{"compound": "Cr5Se8", "space_group": "No. 12", "method": "r2SCAN", "electrons per atom (filled shells, Cr 3d)": 4.8, "band centre from the Fermi level (filled shells, Cr 3d) [eV]": -2.09, "electrons per atom (filled shells, Se 4p)": 4.5, "band centre from the Fermi level (filled shells, Se 4p) [eV]": -2.79}
{"compound": "RbLi6NpO6", "space_group": "No. 166", "method": "r2SCAN+U", "electrons per atom (filled shells, O 2p)": 5.1, "band centre from the valence band top (filled shells, O 2p) [eV]": -2.93}
{"compound": "C12H12N2O5", "space_group": "No. 2", "method": "r2SCAN+rVV10", "electrons per atom (filled shells, C 2p)": 2.7, "band centre from the valence band top (filled shells, C 2p) [eV]": -5.14, "electrons per atom (filled shells, H 1s)": 0.6, "band centre from the valence band top (filled shells, H 1s) [eV]": -6.05, "electrons per atom (filled shells, O 2p)": 4.4, "band centre from the valence band top (filled shells, O 2p) [eV]": -3.79}
{"compound": "CsCe2Br7", "space_group": "No. 62", "method": "r2SCAN+U", "electrons per atom (filled shells, Cs 5p)": 6.0, "band centre from the valence band top (filled shells, Cs 5p) [eV]": -7.60, "electrons per atom (filled shells, Ce 5d)": 1.6, "electrons per atom (filled shells, Ce 4f)": 1.2, "band centre from the valence band top (filled shells, Ce 4f) [eV]": -0.23, "electrons per atom (filled shells, Br 4p)": 5.4}
{"compound": "MgNi2SbO6", "space_group": "No. 146", "method": "r2SCAN+U", "electrons per atom (filled shells, Ni 3d)": 8.1, "band centre from the Fermi level (filled shells, Ni 3d) [eV]": -3.29, "electrons per atom (filled shells, Sb 5s)": 0.7, "band centre from the Fermi level (filled shells, Sb 5s) [eV]": -8.63, "electrons per atom (filled shells, Sb 5p)": 1.0, "band centre from the Fermi level (filled shells, Sb 5p) [eV]": -5.45}
{"compound": "La2PdGa4Al3", "space_group": "No. 115", "method": "r2SCAN", "electrons per atom (filled shells, Ga 4s)": 1.0, "band centre from the Fermi level (filled shells, Ga 4s) [eV]": -6.90, "electrons per atom (filled shells, Ga 4p)": 2.2, "band centre from the Fermi level (filled shells, Ga 4p) [eV]": -3.08, "electrons per atom (filled shells, Al 3p)": 2.0, "band centre from the Fermi level (filled shells, Al 3p) [eV]": -3.59}
{"compound": "K3RuO3", "space_group": "No. 63", "method": "r2SCAN", "electrons per atom (filled shells, K 3p)": 5.9, "band centre from the valence band top (filled shells, K 3p) [eV]": -14.56, "electrons per atom (filled shells, Ru 4d)": 6.3, "band centre from the valence band top (filled shells, Ru 4d) [eV]": -3.24, "electrons per atom (filled shells, O 2p)": 5.0, "band centre from the valence band top (filled shells, O 2p) [eV]": -4.33}
{"compound": "Rb2SiOSe2", "space_group": "C2/m", "method": "r2SCAN+rVV10", "electrons per atom (filled shells, Rb 4p)": 6.0, "band centre from the valence band top (filled shells, Rb 4p) [eV]": -10.24, "electrons per atom (filled shells, Si 3p)": 1.5, "band centre from the valence band top (filled shells, Si 3p) [eV]": -5.00, "electrons per atom (filled shells, O 2p)": 5.1, "band centre from the valence band top (filled shells, O 2p) [eV]": -4.37}